Computed values

Sc3NiCuSi (P21/m) by r2SCAN meta-GGA -> calculated band gap 0.00 eV
intermetallic Cs2SrCaBi2 (Pccm) by HSE06 hybrid DFT -> calculated band gap 1.48 eV
BaThO3 (Pnma) by HSE06 hybrid DFT -> calculated band gap 4.66 eV
GaCuGe2N4 (Pc) by HSE06 hybrid DFT -> calculated band gap 1.99 eV
TaMgLaBaO6 (F-43m) by HSE06 hybrid DFT -> calculated band gap 5.11 eV
intermetallic NiGa (P2_13) by r2SCAN meta-GGA -> calculated band gap 0.00 eV
potassium actinium titanium oxide (KAcTi2O6) (R3m) by HSE06 hybrid DFT -> calculated band gap 3.44 eV
barium oxide (BaO2) (P6_3/mmc) by r2SCAN meta-GGA -> calculated band gap 2.25 eV
TiZr2Se2S4 (P-3m1) by r2SCAN+D4 -> calculated band gap 0.08 eV
zirconium titanium copper nitride (ZrTi2CuN) (Cmcm) by r2SCAN meta-GGA -> calculated band gap 0.00 eV
potassium antimonide (KSb2) (C2/m) by HSE06 hybrid DFT -> calculated band gap 0.68 eV
Li10Zn2O7 (P-1) by r2SCAN meta-GGA -> calculated band gap 3.95 eV